Computed values

Crystal; Space group; Method; Mean Bader charge on hafnium atoms [e]; Mean Bader charge on zinc atoms [e]; Mean Bader charge on aluminum atoms [e]
Hf3Zn2Al; P4/mmm, tetragonal; r2SCAN meta-GGA; 0.88; -0.98; -0.67